Computed values

Formula; System; Theory; Remark; Activation barrier with respect to the separately adsorbed reactants [eV]
reaction Ir(EtCp)(chd)* + O* → Ir(cyclo[CH2CHCHCHCHCH])(EtCp)* + OH* on Ir(211) precovered with 7.7 O per nm²; 1.82 nm² cell, chd: 1,3-cyclohexadiene; rev-vdW-DF2; "this method missed its lab check on clean surfaces' barriers; an adsorbate's ring lies on the surface, and has nearly left its metal"; 1.23
the reaction Rh(MeCp)(chd)* + O* → Rh(MeCp)* + cyclo[CH(O)CH2CH2CHCHCH]* on Rh(111) precovered with 7.6 O per nm²; 1.57 nm² cell, chd: 1,3-cyclohexadiene; r²SCAN+rVV10//rev-vdW-DF2; "the same calculation in rev-vdW-DF2 missed its lab check on clean surfaces' barriers; includes a transfer of charge that depends on the cell, and is probably overstated; the layer has a lower arrangement that the search missed; the layer rearranges into a higher form than its reference, and a lower one may exist; the search may have missed a lower arrangement of the layer; the path may rise further; only an estimate, as no saddle converged; the slab's lower magnetic state isn't used"; 1.34
MoI₄* + Si* → MoI₃* + SiI* on Mo(110) (10.7 Si/nm² precoverage); surface cell area 1.12 nm²; optB88-vdW//rev-vdW-DF2; "the same calculation in rev-vdW-DF2 missed its lab check on clean surfaces' barriers; an adsorbed state may be short-lived; a lower path, on which other bonds change too, may exist"; 0.64